GGA-PBE gives ScAlO3 (space group R32) (+1.5% biaxial strain in the (11-20) plane) a theoretical energy gap of 4.4 eV.

PBEsol+D3(BJ) predicts that ordered Mg₀.₂Zn₀.₈O (space group C2/m) (under uniaxial strain of +0.75% in the [001] direction) has a theoretical energy gap of 1.3 eV. As measured, Mg0.2Zn0.8O (alloy, wurtzite, P63mc) has an optical gap of 3.75 eV (film, 300 K, nominal composition, Mg fraction 0.1725 by EDX, Tauc plot of absorption).

r2SCAN meta-GGA gives Ba3 O9 Ti2 Zr1 (space group Cmmm) (-2.4% (001) biaxial strain, out-of-plane dimension fixed) a theoretical energy gap of 2.6 eV.

GGA-PBEsol predicts that Ga1 N4 Sc2 Y1 (space group Cm) (at 16 gigapascals) has a theoretical energy gap of 0.4 eV.